B4NP2As (No. 25); r2SCAN+D3(BJ); mean atomic volume: 14.8 Å³ per atom
SiBi4Te7 (P-3m1), at 8 GPa; rev-vdW-DF2; mean atomic volume: 28.5 Å³ per atom